Calculations on Mo in place of one Ti atom 4.2 Å below the TiN(100) surface with rev-vdW-DF2 yield a r(Mo–nearest Ti) of 2.92 angstrom.